First-principles data

When the band of the umbrella of CH3 bonded to O (3 modes per cell) at the reacting site after the step O-H* + Hf(OMe)4 → O-Hf(OMe)3* + MeOH on hydroxylated α-Al2O3(0001), with 15.3 bridging OH per nm² (1.4 nm² cell) is calculated with r2SCAN+rVV10 (remark: such values missed their lab check in r2SCAN+rVV10; the product may have lower forms), the mean harmonic wavenumber weighted by IR intensity is 1458 cm⁻¹ and the harmonic freq. (deuterated, H → D) is 1072 cm⁻¹.
When the O atom (of those within 4 Å) whose 1s level changes most at an O vacancy holding one H (charge +1) in a-In–Ga–Zn–O with cation ratio In:Ga:Zn = 1:1:4 is calculated with r2SCAN ΔSCF (remark: not checked against measurements; a learned potential made the glass; without the cell's charged background, about 0.2 eV higher per unit of positive charge; some sites include a lasting rearrangement of the glass), the avg. ΔBE(O 1s) (12 sites, vs. mean O BE of the defect-free film) is 0.23 eV, the O 1s chemical shift with respect to the average O 1s binding energy in the defect-free film, lowest of 12 sites is -0.80 eV, the maximum ΔEB(O 1s) over 12 sites, referenced to the mean for O in the defect-free film is 0.76 eV, the mean core-level binding-energy shift ΔEB of O 1s (3 sites bonded to 1 Ga and 3 Zn, zero at the O average of the defect-free film) is 0.22 eV, the mean core-level binding-energy shift ΔEB of O 1s (3 sites bonded to 2 In and 2 Zn, zero at the O average of the defect-free film) is 0.45 eV and the avg. ΔBE(O 1s) (3 sites bonded to 4 Zn, vs. mean O BE of the defect-free film) is 0.22 eV.
We ran PBEsol + Kubo-Greenwood on anti-site disordering in tungsten disilicide (space group I4/mmm) (degree of long-range order η = 0.76, 1 for perfect order, 0 for a random alloy, no lattice vibrations, isotropic average) (remark: not checked against measurements; the true value may be far higher, owing to localization; the host has few or slow carriers, so it may be off severalfold; spin-orbit coupling, which is left out, would probably raise it) and found that its ρ_res is 300 uOhm cm.
We ran optB88-vdW//r2SCAN+rVV10 on tricarbonyl(cycloheptatriene)molybdenum adsorbed on clean Pt(111) surface (1.07 nm² periodic slab model) (remark: not checked against measurements; a lower, reacted state exists; crowded by its periodic images; its electronic state is in doubt; the adsorbed molecule has a nearly broken bond) and found that its E_ads of the molecule (negative = bound) is -3.45 eV.
When a free-standing 0.78 nm thick (111) film of RuAl (space group Pm-3m) (9 atomic layers, both faces Al-terminated, with 6.5 H atoms/nm² adsorbed in an ordered layer on the top face, 300 K, current along [10-1], by projection on atomic spheres) is calculated with DFT-r2SCAN, the layer-resolved ballistic conductance fraction (layer 6 from the top, Ru plane) is 13.4 %, the layer-resolved ballistic conductance fraction (layer 7 from the top, Al plane) is 1.1 %, the layer-resolved ballistic conductance fraction (layer 8 from the top, Ru plane) is 33.5 % and the layer-resolved ballistic conductance fraction (layer 9 from the top, Al plane) is 2.9 %.
When Al2NiLu (space group Cmcm) (cell edges ordered a < c < b) is calculated with DFT-r2SCAN, the cell parameter a is 4.016 Å, the lattice parameter b is 9.835 Å and the lattice constant c is 6.782 Å.
We ran DFT-HSE06 on an adatom of C on free-standing monolayer 2H-WS2 (remark: the same atoms are lower as another defect; such sites, shapes and spins missed their lab check) and found that its μ_spin, net, at charge +2 is 0.0 Bohr magnetons, its nearest-neighbor C–S distance in charge state +2 is 1.81 Å, its height of the C atom above the outermost atomic plane (q = +2) is 0.31 Å, its Bader partial charge on the C atom, cell charge +2 is -0.58 e, its μ_spin, net, at charge +1 is 1 Bohr magnetons and its nearest-neighbor C–S distance in charge state +1 is 1.61 Å.
We ran ωB97M-V//ωB97X-D3(BJ) on the gas-phase dissociative ionization e⁻ + Ru(cod)(CO) → Ru(CO)⁺ + cod + 2 e⁻ (cod: 1,5-cyclooctadiene) (remark: not checked against measurements; far from the other functionals) and found that its thermochemical threshold at 0 K is 9.88 eV.
We ran RPBE//rev-vdW-DF2 on *SiH3Br → *SiH3 + *Br on NbSi2(10-12) (Si-terminated) (remark: not checked against measurements) and found that its ΔEr (each adsorbed species calculated separately) is -0.64 eV.
When the gas-phase reaction ReO3Cl → ReO3 + Cl is calculated with r2SCAN-D4//PBE0-D3(BJ), the reaction enthalpy for bond cleavage at 298 K is 422.7 kJ mol⁻¹.
We ran rev-vdW-DF2 on the band of the symmetric Ge-H stretch of GeH3 bonded to Si (2 modes per cell) at the reacting site after the step Ge2H6(g) → GeH3* + GeH3* (at the two atoms of one dimer (bare Si and bare Si)) on Si0.25Ge0.75(001)(2×1) with chemisorbed H on all spectator sites (slab model with a cell area of 2.5 nm²) (remark: not checked against measurements; the product may have lower forms) and found that its infrared band strength per cell for out-of-plane polarisation is 56 km/mol.
When a Zn atom (bonded to 4 O; 3.22 Å from the defect) at an O vacancy holding one H (charge -1; as H on metal; the missing O was bonded to 2 In and 1 Ga; nearest metals Ga at 1.5 Å, In at 1.8 Å, In at 2.3 Å, Zn at 3.1 Å and Zn at 3.2 Å) in amorphous InGaZnO4 (cooled at 3 K/ps) is calculated with DFT-r2SCAN (remark: such values missed their lab check; a learned potential made the glass; it may ionize in a larger cell; metals trap two of the electrons, and in HSE06 such forms are almost never as stable as charge +1), the C_Q (e²qQ/h) of ⁶⁷Zn is 43.0 MHz and the electric field gradient asymmetry parameter is 0.50.
We ran r2SCAN+rVV10 on single indium adatom on suspended monolayer ZrS2 (1T polytype) without defects (at the energy maximum along the penetration reaction coordinate) and found that its absolute out-of-plane displacement from the sheet mid-plane is 0.65 Å, its net Bader charge of In is 0.53 e, its μ_In (Hirshfeld) is 0.18 Bohr magnetons, its net spin magnetization is 1 Bohr magnetons, its d_min(In–S) is 2.54 Å and its d_min(In–Zr) is 2.72 Å.
We ran r2SCAN with semicore states on an In atom (bonded to 6 O at 2.05 to 2.47 Å) in a-In–Ga–Zn–O with cation ratio In:Ga:Zn = 1:2:1 (non-defective cell, melt-quench realization 4) (remark: such values missed their lab check, which had only other elements; a learned potential made the glass; the sign means little, as η is near 1) and found that its C_Q (e²qQ/h) of ¹¹⁵In is 172 MHz.
We ran HISS on the hydrogen-phosphorus pair (H_i–P_Si) in β-silicon nitride (total magnetic moment 0 μB for q = +2 and 1 μB for q = +1, metastable configuration at q = +2) (remark: it has rearranged away from the named sites; one charge is never the lowest (negative U); the pair isn't bound at some charges; this method missed its lab check) and found that its trap level Et − Ev (+2/+1) is 3.73 eV and its trap depth Ec − Et (+2/+1) is 2.89 eV.
When an O atom (bonded to 3 Ga; to 4 Ga without the defect; 3.15 Å from the defect) at an O vacancy holding two H (charge 0; as two H on metals; the missing O was bonded to 1 In and 3 Ga; nearest metals Ga at 2.1 Å, Ga at 2.1 Å, In at 2.3 Å, Ga at 2.8 Å and In at 3.5 Å) in a-InGaO (In:Ga = 1:5) is calculated with HSE06 on r2SCAN geometries (remark: such values missed their lab check; a learned potential made the glass), the oxygen-17 quadrupolar coupling C_Q is 4.71 MHz.